First-principles data

Ni2Si, (100) slab, t ≈ 8 Å, outermost Ni atoms replaced with Pd by HSE06 hybrid DFT → average DOS within approximately ±0.2 eV of the Fermi level 0.220 states/eV per atom
V5Se2S2 [C2/m, no. 12], (001) surface, 12.9 Å thick by HSE06 hybrid DFT → average DOS within approximately ±0.2 eV of the Fermi level 0.457 states/eV per atom
Ag3Te [P63/mmc], (11-20) surface, 9.2 Å film by DFT (PBEsol) → average DOS within approximately ±0.2 eV of the Fermi level 0.227 states/eV per atom
La2YRhPd2Sn3 [Amm2, no. 38], (010) surface, 6.5 Å thick by r2SCAN meta-GGA → average DOS within approximately ±0.2 eV of the Fermi level 0.685 states/eV per atom
ordered Mg0.5Cd0.5S0.5Se0.5 [P4/mmm, no. 123], (110) surface, 16.3 Å thick by PBEsol+D3(BJ) → average DOS within approximately ±0.2 eV of the Fermi level 0.085 states/eV per atom
Ag2Cu3Al8 [Cmmm, no. 65], (110) surface, 20.5 Å thick by HSE06 hybrid DFT → average DOS within approximately ±0.2 eV of the Fermi level 0.230 states/eV per atom
MgY2Au [P4/mmm, no. 123], (110) surface, 5.2 Å thick by DFT (PBEsol) → average DOS within approximately ±0.2 eV of the Fermi level 1.240 states/eV per atom
Ta3W2C5 [Immm] by DFT (PBEsol) → average DOS within approximately ±0.2 eV of the Fermi level 0.364 states/eV per atom
Y2Sb, (001) slab, t ≈ 8 Å, outermost Y atoms replaced with Sc by HSE12s → average DOS within approximately ±0.2 eV of the Fermi level 0.832 states/eV per atom
Pt3AgCu8, (001) slab, slab thickness ca. 13 Å, Miller indices {111} in the underlying cubic lattice, Co substitution at the outermost Cu positions by HSE06 hybrid DFT (remark: doubtful: the cells may differ in a second way, such as a distortion that only some of them made, so their differences needn't come from the stated change) → average DOS within approximately ±0.2 eV of the Fermi level 0.298 states/eV per atom
Rh4Pt [I4/m], (001) surface, 7.6 Å film by r²SCAN+SOC → average DOS within approximately ±0.2 eV of the Fermi level 1.773 states/eV per atom
Au3O4 [P21/c, no. 14], (010) surface, 13.6 Å thick by r2SCAN meta-GGA → average DOS within approximately ±0.2 eV of the Fermi level 0.591 states/eV per atom